DFT results

We ran LDA on zinc and silicon co-doped zinc blende AlN, 25 at.% Zn and 25 at.% Si on the cation sublattice (0 GPa, Al₂₄Zn₁₂Si₁₂N₄₈ quasirandom supercell, single configuration) (remark: not checked against measurements) and found that its energy referenced to the wurtzite polymorph is 7.5 meV per formula unit.
We ran HSE06 on r2SCAN+rVV10 geometries on layered hexagonal (held flat) Al0.75Sc0.25N with Y on 2.08% of the cation sites (stress-free, one quasi-random Al35Sc12YN48 cell) (remark: not checked against measurements) and found that its energy referenced to the wurtzite polymorph is 115.3 meV per formula unit.
We ran LDA on AlN in the sodium chloride structure with Hf occupying 4.17% of the cation positions and C occupying 4.17% of the anion positions (0 GPa, Al₄₆Hf₂C₂N₄₆ quasirandom supercell, single configuration) (remark: the same calculation in r2SCAN+rVV10 missed its lab check) and found that its energy referenced to the wurtzite polymorph is 194.9 meV per formula unit.
When layered hexagonal (held flat) Al0.75Sc0.25N with Ga on 16.7% of the cation sites (stress-free, one quasi-random Al28Sc12Ga8N48 cell) is calculated with LDA (remark: not checked against measurements), the energy referenced to the wurtzite polymorph is 125.4 meV per formula unit.
We ran HSE06 on r2SCAN+rVV10 geometries on magnesium-doped bulk ZnO in the graphite-like hexagonal phase (sheets held planar, 25% doping on a cation basis, dopants filling neighboring sheets one by one) (Zn₃₆Mg₁₂O₄₈ supercell, zero stress) (remark: not checked against measurements) and found that its energy referenced to the wurtzite polymorph is 82.4 meV per formula unit.
When zinc-blende-type Al₀.₈₃Sc₀.₁₇N alloyed with Gd at a cation fraction of 12.5% (0 GPa, Al₃₄Sc₈Gd₆N₄₈ quasirandom supercell, single configuration) is calculated with r2SCAN+rVV10 (remark: not checked against measurements), the energy referenced to the wurtzite polymorph is 93.9 meV per formula unit.
We ran r2SCAN+rVV10 on zinc-blende-type AlN alloyed with Sc at a cation fraction of 50% (0 GPa, Al₂₄Sc₂₄N₄₈ quasirandom supercell, single configuration) (remark: not checked against measurements) and found that its energy referenced to the wurtzite polymorph is 29.9 meV per formula unit.
When magnesium and silicon co-doped zinc blende AlN, 16.7 at.% Mg and 16.7 at.% Si on the cation sublattice (0 GPa, Al₃₂Mg₈Si₈N₄₈ quasirandom supercell, single configuration) is calculated with r2SCAN+rVV10 (remark: not checked against measurements), the energy referenced to the wurtzite polymorph is 24.9 meV per formula unit.